First-principles data

formula  space group  method  remark  energy of mixing from NiGe and NiSi in the Pnma structure [meV/atom]
Ni2SiGe  Pmc21  r2SCAN meta-GGA  doubtful: it includes the strain energy of another functional's geometry  19.71